{"compound": "free-standing ZrO2 slab (parent phase: polar orthorhombic Pca21, orientation: (011), cation layers: 8)", "system": "polar axis: c, cell: 1x2 (76 Å²), positive face: F⁻ added, negative face: F replaces O, 1 of each per cell", "method": "r2SCAN+rVV10", "remark": "not checked against measurements; it may have no barrier to the lower form; only metastable", "relaxation of the metal-layer spacing d_1,2 compared with the bulk crystal (first layer on the positive side of the polarization) [%]": -18.6, "relaxation of the metal-layer spacing d_2,3 compared with the bulk crystal (first layer on the positive side of the polarization) [%]": 9.0, "relaxation of the metal-layer spacing d_3,4 compared with the bulk crystal (first layer on the positive side of the polarization) [%]": -1.3, "relaxation of the metal-layer spacing d_4,5 compared with the bulk crystal (first layer on the positive side of the polarization) [%]": 3.1, "relaxation of the metal-layer spacing d_5,6 compared with the bulk crystal (first layer on the positive side of the polarization) [%]": -2.3, "relaxation of the metal-layer spacing d_6,7 compared with the bulk crystal (first layer on the positive side of the polarization) [%]": 9.0}
{"compound": "free-standing Hf0.5Zr0.5O2 slab (parent phase: polar orthorhombic Pca21, orientation: (111), cation layers: 5)", "system": "polar axis along c, alternating Hf and Zr planes, 3 NH3 adsorbed per 45 Å² surface cell on each side", "method": "r2SCAN+rVV10", "remark": "not checked against measurements", "relaxation of the metal-layer spacing d_1,2 compared with the bulk crystal (first layer on the positive side of the polarization) [%]": -2.5, "relaxation of the metal-layer spacing d_2,3 compared with the bulk crystal (first layer on the positive side of the polarization) [%]": 1.0, "relaxation of the metal-layer spacing d_3,4 compared with the bulk crystal (first layer on the positive side of the polarization) [%]": 0.5, "relaxation of the metal-layer spacing d_4,5 compared with the bulk crystal (first layer on the positive side of the polarization) [%]": -0.1}
{"compound": "brookite TiO2(001) (Pbca, free-standing slab, 6 cation layers)", "system": "both surfaces with 1 × (2 F in place of one O) per 50 Å² cell each, indexed to a 9.2 Å × 5.4 Å × 5.1 Å cell", "method": "r2SCAN+rVV10", "remark": "not checked against measurements", "Δd_1,2/d_bulk (cation layers counted from the surface, average of both surfaces) [%]": -0.8, "Δd_2,3/d_bulk (cation layers counted from the surface, average of both surfaces) [%]": 0.8, "Δd_3,4/d_bulk (cation layers counted from the surface, average of both surfaces) [%]": -0.6}
{"compound": "vacuum-separated HfO2 (100) slab containing 6 cation planes and constructed from the nonpolar orthorhombic structure (space group Pbcn)", "system": "Miller indices based on a 4.9 × 5.7 × 5.2 Å unit cell, relaxed in-plane lattice constants, areas taken before relaxation, unpassivated", "method": "r2SCAN+rVV10", "remark": "this method missed its lab check", "Δd_1,2/d_bulk (cation layers counted from the surface, average of both surfaces) [%]": -2.7, "Δd_2,3/d_bulk (cation layers counted from the surface, average of both surfaces) [%]": -2.4, "Δd_3,4/d_bulk (cation layers counted from the surface, average of both surfaces) [%]": -2.4}